Simulation summary

triclinic C20H14ClNO4 (#2) was studied in r2SCAN+rVV10, where its CBM effective mass equals 19.00 m_e. tetragonal Li2EuSiO4 (#121) was studied in r²SCAN, where its CBM effective mass equals 0.52 m_e. triclinic C8H6EuNO8 (#2) was studied in r2SCAN+rVV10, where its CBM effective mass equals 15.00 m_e. LiB(OH)4 (Pbca) was studied in r²SCAN, where its CBM effective mass equals 0.58 m_e. Within r²SCAN, tetragonal NaGdW2O8 (NGW) (#82) is found to have a CBM effective mass of 2.40 m_e. monoclinic In3AsTe3 (#8) was studied in r2SCAN+rVV10, where its CBM effective mass equals 0.08 m_e. Within r2SCAN+U+rVV10, trigonal NiZrBr6 (#162) is found to have a CBM effective mass of 45.00 m_e. rhombohedral K2Np3SnS8 (#160) was studied in r2SCAN+rVV10, where its CBM effective mass equals 25.00 m_e. Within r²SCAN, LuAl3(BO3)4 (R32) is found to have a CBM effective mass of 2.60 m_e. monoclinic C8H13N2O5P (#7) was studied in r2SCAN+rVV10, where its CBM effective mass equals 5.80 m_e. Within r2SCAN+U+rVV10, Cs3MoBr7 (Cm) is found to have a CBM effective mass of 3.60 m_e. monoclinic Ca2CrZrO6 (#14) was studied in r2SCAN+U, where its CBM effective mass equals 13.00 m_e.